Calculated properties

formula & space group & case & functional & work function [eV] \\
\hline
NiAu$_4$Sn$_{10}$ & R$\bar{3}$m, No. 166 & (10$\bar{1}$1) facet, film thickness 7.9 Å & WC & 4.22 \\